First-principles data

When the recoil ejection of O from the surface of bare α-Al2O3(1-102) (kick along the outward normal to the O atom, which has 4 O-Al bonds to the surface and lies 0.92 Å below the highest atom, 1.22 nm² cell at 0 K, one trajectory after a recoil of 13.66 eV) is calculated with r2SCAN molecular dynamics, the kinetic energy of O along the surface normal at t = 42.47 fs is 2.02 eV, the kinetic energy of O along the surface normal at t = 54.51 fs is 1.24 eV, the kinetic energy of O along the surface normal at t = 67 fs is 0.82 eV, the kinetic energy of O along the surface normal at t = 84.7 fs is 0.54 eV and the kinetic energy of O along the surface normal at t = 105.7 fs is 0.38 eV.
We ran r2SCAN molecular dynamics on the recoil ejection of O from the surface of rearranged form of fluorinated β-Ga2O3(010), with terminal F and bridging F (kick 25° from the outward normal at a random open azimuth to the O atom, which has 3 O-Ga bonds to the surface and lies 1.75 Å below the highest atom, 1.37 nm² cell at 0 K, one trajectory after a recoil of 10.05 eV) and found that its kinetic energy of O along the surface normal at t = 5.84 fs is 7.15 eV, its kinetic energy of O along the surface normal at t = 11.61 fs is 4.80 eV, its kinetic energy of O along the surface normal at t = 19.47 fs is 2.32 eV, its kinetic energy of O along the surface normal at t = 30.79 fs is 1.45 eV, its kinetic energy of O along the surface normal at t = 42.23 fs is 1.02 eV and its kinetic energy of O along the surface normal at t = 58.51 fs is 0.75 eV.